Q: What does Meep, on r2SCAN give for Pa2Co6B (Fm-3m) (gap: HSE06)?
A: The mask's difference in best focus between two pitches is 11.3 nm and the contrast of the mask's dense lines is 92.7 %.

Task: estimate the DFT (r2SCAN) result for zincblende BePo.
Answer: electronic permittivity by r2SCAN 8.37

Task: estimate the r2SCAN's bands fitted to HSE06's (with spin-orbit coupling) result for Bi2Pb2Te4Se (P-3m1, No. 164).
Answer: band gap of the bands used, in HSE06 with spin-orbit coupling 0.16 eV

Task: estimate the DFT (r2SCAN) result for InZn2AgTe4 (I-42m, No. 121).
Answer: lattice thermal conductivity in its best direction at 300 K by the Boltzmann equation in r2SCAN 3.85 W/(m K)